Calculated properties

| Crystal | Method | Nearest-neighbor Ni distance at the lowest-energy site [Å] | Vertical adatom height in the most favourable adsorption site, referenced to the clean surface's outermost atom [Å] | Bader partial charge at the energetically preferred site [e] | Absolute Hirshfeld spin moment of the adatom at its most stable site [Bohr magnetons] | hcp-hollow energy minus fcc-hollow energy [eV] |
|---|---|---|---|---|---|---|
| homoepitaxial Ni adatom on Ni(111) under 3% biaxial tensile strain | RPBE | 2.32 | 1.75 | 0.04 | 0.93 | -0.009 |